Simulation summary

| crystal | case | theory | average DOS within approximately ±0.2 eV of the Fermi level [states/eV per atom] |
|---|---|---|---|
| Sc2PdSi2 | (100) film, about 13 Å thick (on the ordered crystal's own axes) | r2SCAN meta-GGA | 0.585 |